Simulation summary

HfO$_{2}$(-111) (monoclinic phase, bare surface), etch step SF6(g) → 3 F (each on 1 Hf) + SF3 (near the surface, with no covalent bond to it), where the SF3 is held as a cation (SF6 breaking its S-F bond), 1.31 nm² cell by HSE06-D3(BJ)//r2SCAN+rVV10 (remark: not checked against measurements; the path was followed in a higher electronic state) -> energy of reaction, separated reactants to product -0.39 eV
clean MgO(100), etch step HCl(g) → Cl (on 1 Mg) + H (on 1 O) (HCl splitting its H-Cl bond, starting over Mg and O), 1.41 nm² cell by RPBE//r2SCAN+rVV10 (remark: not checked against measurements) -> relative energy of the product (separated reactants = 0) -0.79 eV
densified amorphous SiO$_{2}$ network, reaction Si-O + H2O → Si-OH + H-O of one molecule with one Si-O bond, at one 1.64 Å bond picked for a low product, with the attacked Si bonded to 4 O, and the leaving O to 2 Si at an angle of 123° to the bond by PBE0-D3(BJ) on r2SCAN+rVV10 geometries (remark: the same calculation in r2SCAN+rVV10 missed its lab check on reaction energies; the glass is a bond-switching model) -> energy of the product minus that of the free molecule plus the empty glass -0.86 eV
SiHN(CH$_{3}$)$_{2}$* → SiN(CH$_{3}$)$_{2}$* + H* on the Si-terminated TaSi$_{2}$(10-12) surface by RPBE//rev-vdW-DF2 (remark: not checked against measurements) -> ΔE$_{rxn}$ (species adsorbed separately) -0.28 eV
dissociation of adsorbed RhH(PF$_{3}$) into adsorbed Rh(PF$_{3}$) and H on Rh(111) by RPBE//rev-vdW-DF2 (remark: this method puts whole depositions too far uphill; a ligand is bound by another atom than usual) -> ΔE$_{rxn}$ (species adsorbed separately) -0.04 eV
reaction Ru(PhEt)* + O* → Ru* + cyclo[C(CH2CH3)CH(O)CHCHCHCH]* on Ru(10-15), PhEt: ethylbenzene by optB88-vdW//rev-vdW-DF2 (remark: this method puts whole depositions too far uphill) -> ΔE$_{rxn}$ (species adsorbed separately) 1.65 eV
clean GaN(11-20), reaction In (adatom) + Ga (top layer) → In (top layer) + Ga (adatom) (an adatom's exchange into the top layer), 1.14 nm² cell by r2SCAN+rVV10 (remark: not checked against measurements) -> reaction energy (negative = exothermic) 1.30 eV
TiN(111) with θ(O) = 1 at the next N sites and θ(H) = 1/3 on top of the O, reaction O-H* + Hf(NMe2)4 → O-Hf(NMe2)3* + HNMe2 (Hf(NMe2)4 = tetrakis(dimethylamido)hafnium) at a full inhibitor layer of trimethoxy(propyl)silane (bound by Si(nPr)(OMe)3 + H* → SiC5H13O2* + CH4O; 1.8 per nm²), 1.62 nm² cell by rev-vdW-DF2//r2SCAN+rVV10 (remark: not checked against measurements; a surface atom is drawn up, over an unknown barrier) -> reaction energy to the adsorbed products, relative to the separated reactants 1.23 eV
cyclo[CCHCH(O)CHCHCH](ads) + O(ads) → cyclo[CCH(O)CHCCHCH](ads) + OH(ads) on W(110) by r2SCAN+rVV10//rev-vdW-DF2 (remark: not checked against measurements) -> ΔE$_{rxn}$ (species adsorbed separately) 1.51 eV
amorphous Si3N4 with 4.3 NH2 and 4.3 NH per nm², reaction Mo(CO)6 → MoC6O6(NH2)* (in which the surface's Si-N bond parts, with what it took from the surface in brackets) at a full inhibitor layer of butanoic acid (bound by nPrCOOH + NH2* → C4H7O2* + NH3; 4.3 per nm²), 1.16 nm² cell by HSE06-D3(BJ)//r2SCAN+rVV10 (remark: not checked against measurements; its edge-sharing tetrahedra may be unusually reactive; one patch of a glass that a learned potential made; the slab has a lower form) -> reaction energy to the adsorbed products, relative to the separated reactants 0.64 eV
the reaction ring-C6* → chain-C6* on Al/Ir-terminated IrAl(110), chain-C6: a chain of bare carbon atoms, ring-C6: a ring of bare carbon atoms by RPBE//rev-vdW-DF2 (remark: not checked against measurements) -> ΔE$_{rxn}$ (species adsorbed separately) -1.10 eV
a-Al$_{2}$O$_{3}$ with a surface OH coverage of 7.2 per nm², reaction Mo(C6H6)2 → Mo(C6H6)* + C6H6 at a full inhibitor layer of acetic acid (bound by AcOH + OH* → C2H3O2* + H2O; 5.4 per nm²), less one molecule per cell,, 1.11 nm² cell by rev-vdW-DF2//r2SCAN+rVV10 (remark: not checked against measurements; a structure isn't fully relaxed; one patch of a glass that a learned potential made; the reference layer relaxed to a lower form; the separated products may be too high; the slab has a lower form) -> overall energy change of reaction from isolated reactants to isolated products 2.18 eV
the reaction CH3C* → CH3* + C* on Ni/Si-terminated NiSi(111) by RPBE//rev-vdW-DF2 (remark: not checked against measurements; the surface itself rearranges) -> ΔE$_{rxn}$ (species adsorbed separately) -0.07 eV
on Ir(111), the step Ir(CF$_{3}$C(O)CC(CF$_{3}$)O)(a) → Ir(a) + CF$_{3}$C(O)CC(CF$_{3}$)O(a) by rev-vdW-DF2 (remark: this method puts whole depositions too far uphill) -> ΔE$_{rxn}$ (species adsorbed separately) 0.37 eV
reaction SiH4* + Cl* → SiH3* + HCl* on Mo/Si-terminated tetragonal MoSi2(110) by r2SCAN+rVV10//rev-vdW-DF2 (remark: not checked against measurements) -> ΔE$_{rxn}$ (species adsorbed separately) 1.29 eV
the reaction CH3C(C)N* → CH2C(C)N* + H* on Al-terminated Al3Ta(110) by r2SCAN+rVV10//rev-vdW-DF2 (remark: not checked against measurements) -> ΔE$_{rxn}$ (species adsorbed separately) 1.02 eV
the reaction Al(CH3CH(CH2)CH3)(N(CH3)2)* → Al(N(CH3)2)* + CH3CH(CH2)CH3* on Al-terminated γ-TiAl(110) by RPBE//rev-vdW-DF2 (remark: this method puts whole depositions too far uphill) -> ΔE$_{rxn}$ (species adsorbed separately) 0.76 eV
hydroxylated wurtzite ZnO(0001), with 5.6 bridging OH per nm², reaction OH* + BuSH → SBu* + H2O (BuSH = butanethiol), 1.08 nm² cell by optB88-vdW//r2SCAN+rVV10 (remark: not checked against measurements; the polar slab has an unscreened field) -> reaction energy to the adsorbed products, relative to the separated reactants -1.94 eV, overall energy change of reaction from isolated reactants to isolated products -0.72 eV, net reaction energy with reactants and products at infinite separation and the surface annealed -0.94 eV, product desorption energy 1.22 eV
MoCl* → Mo* + Cl* on Si-precovered Mo(110) (14.3 Si/nm²), 1.12 nm² cell by r2SCAN+rVV10//rev-vdW-DF2 (remark: this method puts whole depositions too far uphill; the surface itself rearranges) -> ΔE$_{rxn}$ (species adsorbed separately) 0.09 eV
the reaction NH* → H* + N* on Si-terminated NiSi2(111) by RPBE//rev-vdW-DF2 (remark: not checked against measurements) -> ΔE$_{rxn}$ (species adsorbed separately) 0.66 eV
the reaction BH2N(C(CH3)(NCH3))(CH3)* → BHN(C(CH3)(NCH3))(CH3)* + H* on Co(0001) by r2SCAN+rVV10//rev-vdW-DF2 (remark: not checked against measurements) -> ΔE$_{rxn}$ (species adsorbed separately) 0.35 eV
the reaction MoO2(NH3)Cl2* → MoO2(NH3)Cl* + Cl* on Mo/N-terminated β-Mo2N(001) by r2SCAN+rVV10//rev-vdW-DF2 (remark: this method puts whole depositions too far uphill) -> ΔE$_{rxn}$ (species adsorbed separately) 0.32 eV
conversion of adsorbed Ni(tmeda)Cl$_{2}$ and adsorbed AlI$_{3}$ to adsorbed Ni(tmeda)Cl and adsorbed AlClI$_{3}$ on the Al/Ni termination of NiAl(110), tmeda: tetramethylethylenediamine by RPBE//rev-vdW-DF2 (remark: this method puts whole depositions too far uphill; an adsorbate has partly split) -> ΔE$_{rxn}$ (species adsorbed separately) -0.88 eV
SiH$_{3}$N(CH$_{3}$)$_{2}$* → SiH$_{2}$N(CH$_{3}$)$_{2}$* + H* on the Si-terminated Mo$_{5}$Si$_{3}$(110) surface by optB88-vdW//rev-vdW-DF2 (remark: not checked against measurements) -> ΔE$_{rxn}$ (species adsorbed separately) -0.73 eV
Si(111) with one H on each top Si atom, etch step (*Si)SiH3 + H(g) → *Si• + SiH4(g) (H• breaking the last Si-Si back bond; once the site has reacted with 2 H2), 1.15 nm² cell by HSE06-D3(BJ)//r2SCAN+rVV10 (remark: not checked against measurements; its electronic state is in doubt) -> ΔE$_{rxn}$ (separated reactants → adsorbed products, before desorption) -1.84 eV, desorption energy (E$_{des}$) of the gas-phase product 0.32 eV
breakdown of CH$_{2}$C(CH)CH$_{2}$ already adsorbed on Al/Rh-terminated RhAl(110) into CH$_{2}$CCH$_{2}$* and CH* by RPBE//rev-vdW-DF2 (remark: not checked against measurements) -> ΔE$_{rxn}$ (species adsorbed separately) 0.48 eV
dissociation of adsorbed cyclo[CH$_{2}$CHCHCHCHCHCHCH] into cyclo[CCHCH$_{2}$CHCHCHCHCH]* and H* on Cu(111) by rev-vdW-DF2 (remark: not checked against measurements) -> ΔE$_{rxn}$ (species adsorbed separately) 0.83 eV
splitting of adsorbed (CH$_{3}$)$_{3}$CNH$_{2}$ into adsorbed (CH$_{3}$)$_{3}$CNH and one hydrogen adatom on the nitrogen-terminated (10-11) plane of epsilon-phase TaN by r2SCAN+rVV10//rev-vdW-DF2 (remark: not checked against measurements) -> ΔE$_{rxn}$ (species adsorbed separately) -1.16 eV
the reaction cyclo[C(CH2CH3)CH2CH2CH2CH2]* → cyclo[C(CH2CH3)CH2CH2CH2CH]* + H* on Ni(111) by RPBE//rev-vdW-DF2 (remark: not checked against measurements) -> ΔE$_{rxn}$ (species adsorbed separately) -0.24 eV
otherwise uncovered (10-10) surface of GaN, reaction CH3* + H* → CH4(g) (recombinative desorption) at two bonded surface atoms (Sc-CH3 and N-H), 1.32 nm² cell by rev-vdW-DF2//r2SCAN+rVV10 (remark: not checked against measurements) -> reaction energy with products at infinite separation 0.42 eV
Cl-covered RuAl(110) (4.0 Cl/nm² on the terrace), etch step *AlCl2 + *Cl → AlCl3(g) (the Al is an adatom, and takes Cl from the terrace), 1.00 nm² cell by rev-vdW-DF2//r2SCAN+rVV10 (remark: not checked against measurements; its electronic state is in doubt; r2SCAN+rVV10's magnetism here may be an artefact) -> ΔE$_{rxn}$ (to separated products) 2.28 eV, surface reaction energy before product desorption 0.17 eV, desorption energy (E$_{des}$) of the gas-phase product 2.11 eV, ΔE$_{reaction}$ (product adsorbed, most stable form found) -0.09 eV, desorption energy of the gaseous product from its lowest adsorbed form found 2.37 eV
a-WO$_{3}$ with 4.1 OH/nm² (W native oxide model), reaction O-H* + MoO2Cl2 → O-MoO2Cl* + HCl at a full inhibitor layer of ethanol (bound by EtOH + OH* → C2H5O* + H2O; 3.4 per nm²), less one molecule per cell,, 1.46 nm² cell by HSE06-D3(BJ)//r2SCAN+rVV10 (remark: not checked against measurements; one patch of a glass that a learned potential made) -> reaction energy to the adsorbed products, relative to the separated reactants -0.54 eV, overall energy change of reaction from isolated reactants to isolated products -0.07 eV